DFT results

At the r2SCAN level, monoclinic Mg₃WN₄ in Pm shows a mass per unit volume of 5.03 g/cc, a formation energy with respect to competing phases of 25 meV per atom and an atomisation energy per atom of 5.08 eV per atom.